Simulation summary

compound & symmetry & system & functional & remark & result & experiment \\
\hline
Au2AgBi & P-6m2 & on the lattice of Au2AgSn & PBEsol & - & DOS within ~0.2 eV of EF 0.392 states/eV per atom & - \\
ScBiFe2O6 & R3, rhombohedral & nonmagnetic calculation & AM05 & - & DOS within ~0.2 eV of EF 0.895 states/eV per atom & - \\
InAl3 & P-6m2 & - & r2SCAN & doubtful & DOS within ~0.2 eV of EF 0.405 states/eV per atom; average vF 11.99 10⁵ m/s & - \\
GeInGaS4 & I-4m2, tetragonal & - & PBEsol & - & DOS within ~0.2 eV of EF 0.202 states/eV per atom & - \\
RbLi2CaSe4 & I4mm & - & LDA & doubtful & DOS within ~0.2 eV of EF 0.200 states/eV per atom & - \\
FeMnO3 & R-3 & - & PBE+rVV10L & - & DOS within ~0.2 eV of EF 0.377 states/eV per atom; electron spin polarization in an energy window around EF -99.99 %; largest local magnetic moment (spin contribution) 3.550 μ_B & - \\
C15 CaIr2 & - & - & vdW-DF2 & - & DOS within ~0.2 eV of EF 1.090 states/eV per atom; VRH shear modulus G 46.72 GPa; VRH Young's modulus 125.4 GPa; C11 177.9 GPa; C12 109.7 GPa; C44 57.71 GPa & - \\
TaVO4 & Cmmm, orthorhombic & - & PBEsol & - & DOS within ~0.2 eV of EF 0.545 states/eV per atom; electron spin polarization in an energy window around EF 93.89 %; largest local magnetic moment (spin contribution) 1.689 μ_B & - \\
TiHfCN & P4/mmm, tetragonal & (100) biaxial strain, ε = -0.8% & WC & - & DOS within ~0.2 eV of EF 0.305 states/eV per atom; average vF 6.517 10⁵ m/s & - \\
Ga4NPAs2 & R3m, rhombohedral & constrained to the Al4NPAs2 lattice & r2SCAN & - & DOS within ~0.2 eV of EF 0.058 states/eV per atom & - \\
PdCoB2 & P21/m, monoclinic & - & SCAN & - & DOS within ~0.2 eV of EF 0.458 states/eV per atom & - \\
GaAlNSb & R3m, rhombohedral & - & PBE & - & DOS within ~0.2 eV of EF 0.335 states/eV per atom & - \\
CoPtGeSi & Pmn21, orthorhombic & - & PBEsol & - & DOS within ~0.2 eV of EF 0.217 states/eV per atom & - \\
HfVRe & Imma, orthorhombic & under +3% shear between [001] and [100] & PBEsol & - & DOS within ~0.2 eV of EF 0.512 states/eV per atom; energy difference ΔE with respect to the unstrained lattice 4.835 meV atom⁻¹; shearing stress 3.183 GPa & - \\
Sn5Ge4Si & Cm, monoclinic & - & r2SCAN & - & DOS within ~0.2 eV of EF 0.033 states/eV per atom & - \\
CdPbP2 & R3m, rhombohedral & - & AM05 & - & DOS within ~0.2 eV of EF 0.191 states/eV per atom; average vF 3.894 10⁵ m/s & - \\
HfW2TiSi4 & Pmm2 & at 10 GPa & r2SCAN+rVV10 & - & DOS within ~0.2 eV of EF 0.349 states/eV per atom & - \\
HfCo2NiSi4 & Pm & - & PBE & - & DOS within ~0.2 eV of EF 0.476 states/eV per atom & - \\
InH2Cl & P6/mmm, hexagonal & - & PBE & - & DOS within ~0.2 eV of EF 0.153 states/eV per atom; average vF 9.362 10⁵ m/s & - \\
NbSSe & P-3m1, trigonal & - & vdW-DF-cx & - & DOS within ~0.2 eV of EF 0.921 states/eV per atom & - \\
rock-salt TiN & Fm-3m & - & AM05 & - & DOS within ~0.2 eV of EF 0.402 states/eV per atom; average vF 7.346 10⁵ m/s; VRH shear modulus G 201.1 GPa; VRH Young's modulus 493.2 GPa; C11 643.5 GPa; C12 128.5 GPa & shear modulus = 176.2 GPa, Young's modulus = 440 GPa, C11 = 625 GPa (cubic), C12 = 165 GPa (cubic) \\
CdIn2GeO6 & P-6m2, hexagonal & under 2.5 GPa pressure & r2SCAN & - & DOS within ~0.2 eV of EF 0.073 states/eV per atom & - \\
Mo2ReS5Se & - & sheet & PBEsol & doubtful & DOS within ~0.2 eV of EF 0.447 states/eV per atom & - \\
Pt3Fe & Cmmm, orthorhombic & (001) biaxial strain, ε = +3% & LDA (VWN) & - & DOS within ~0.2 eV of EF 1.074 states/eV per atom; electron spin polarization in an energy window around EF -34.98 %; largest local magnetic moment (spin contribution) 3.118 μ_B & unstrained Pt3Fe (Pm-3m): ordered moment = 3.3 μB (for Fe) \\